Task: estimate the HSE06 on r²SCAN+rVV10 geometries result for tetragonal P42/nmc HfO2 with Gd substituting 6.25% of the cation sites and charge-compensating vacancies on 1.56% of the O sites (-2% biaxial strain relative to the polar phase's (111) plane, lowest-energy orientation for this phase, one Hf30Gd2O63 SQS cell) (remark: not checked against measurements; the tetragonal cell is distorted, and is tetragonal only on average; 4f levels left out).
Answer: highest filled level relative to the polar Pca21 film's (aligned at the anions) -0.07 eV and lowest empty level relative to the polar Pca21 film's (aligned at the anions) 1.04 eV

Task: estimate the HSE06 on r²SCAN+rVV10 geometries result for HfO2 (polar orthorhombic Pca2₁) doped with La on 6.25% of the cation sublattice and charge-balanced by vacancies on 1.56% of O sites (+1% biaxial strain relative to the polar phase's (001) plane, lowest-energy orientation for this phase, one Hf30La2O63 SQS cell) (remark: not checked against measurements).
Answer: highest filled level relative to the polar Pca21 film's (aligned at the anions) 0.00 eV and lowest empty level relative to the polar Pca21 film's (aligned at the anions) 0.04 eV

Q: What does HSE06 on r²SCAN+rVV10 geometries give for Sc-doped monoclinic HfO2 (P21/c) with Sc on 6.25% of cation sites and charge-compensating vacancies on 1.56% of O sites (-3% biaxial strain relative to the polar phase's (111) plane, lowest-energy orientation for this phase, one Hf30Sc2O63 SQS cell) (remark: not checked against measurements; the monoclinic phase is strongly distorted)?
A: The highest filled level relative to the polar Pca21 film's (aligned at the anions) is -0.05 eV and the lowest empty level relative to the polar Pca21 film's (aligned at the anions) is 0.40 eV.

Task: estimate the HSE06 on r²SCAN+rVV10 geometries result for Lu-doped antipolar orthorhombic Pbca Hf0.5Zr0.5O2 with 6.25% Lu on the cation sites and 1.56% charge-compensating O vacancies on the O sites (-2% biaxial strain relative to the polar phase's (001) plane, lowest-energy orientation for this phase, one Hf15Zr15Lu2O63 SQS cell) (remark: not checked against measurements).
Answer: highest filled level relative to the polar Pca21 film's (aligned at the anions) -0.15 eV and lowest empty level relative to the polar Pca21 film's (aligned at the anions) -0.01 eV

Task: estimate the HSE06 on r²SCAN+rVV10 geometries result for HfO2 (polar orthorhombic Pca2₁) doped with Y on 6.25% of the cation sublattice and charge-balanced by vacancies on 1.56% of O sites (+1% biaxial strain relative to the polar phase's (111) plane, lowest-energy orientation for this phase, one Hf30Y2O63 SQS cell) (remark: not checked against measurements).
Answer: highest filled level relative to the polar Pca21 film's (aligned at the anions) 0.00 eV and lowest empty level relative to the polar Pca21 film's (aligned at the anions) 0.00 eV

Task: estimate the HSE06 on r²SCAN+rVV10 geometries result for tetragonal P42/nmc ZrO2 with Y substituting 12.5% of the cation sites and charge-compensating vacancies on 3.12% of the O sites (-2% biaxial strain relative to the polar phase's (001) plane, lowest-energy orientation for this phase, one Zr28Y4O62 SQS cell) (remark: not checked against measurements; a more distorted form of the stress-free polar phase is lower).
Answer: highest filled level relative to the polar Pca21 film's (aligned at the anions) -0.09 eV and lowest empty level relative to the polar Pca21 film's (aligned at the anions) 0.41 eV